Simulation summary

According to r2SCAN + a Boltzmann size-effect model, AlLuSi in Cmcm ((110) surface orientation, [1-10] transport direction, no grain boundaries, purely diffuse surface scattering) (remark: not checked against measurements; its bulk resistivity comes from a calculation that missed its lab check) has a thin-film resistivity at 295 K and 5 nm thickness of 60.3 micro-ohm cm, a thin-film resistivity at 295 K and 10 nm thickness of 42.4 micro-ohm cm and a thin-film resistivity at 295 K and 20 nm thickness of 32.8 micro-ohm cm.